Calculated properties

HF-treated Si(111) (starting termination of one H per top Si, uptake of 0.9 HF per nm²), recoil ejection of H from the surface, hydrogen at a depth of 0.69 Å from the slab's highest atom, attached through 1 H–Si bond, recoiling perpendicularly outward, 0 K, 1.15 nm² cell by r2SCAN molecular dynamics (remark: this method missed its lab check on differences between elements' cohesive energies; from the kinematics of one elastic head-on hit from behind, so not a sputtering threshold) -> E_min for He ions to deliver the threshold recoil 5.53 eV, E_min for Ne ions to deliver the threshold recoil 19.6 eV, E_min for Ar ions to deliver the threshold recoil 37.0 eV, E_min for Kr ions to deliver the threshold recoil 75.6 eV, E_min for Xe ions to deliver the threshold recoil 117 eV, minimum electron kinetic energy needed to reach the recoil threshold 1.63 keV